Computed values

- CoTi (R-3m): MEAM (force field) (remark: doubtful: the cell and its end members may not have kept one structure) enthalpy of mixing ΔH_mix with respect to pure P63/mmc titanium and P63/mmc cobalt -359.4 meV/atom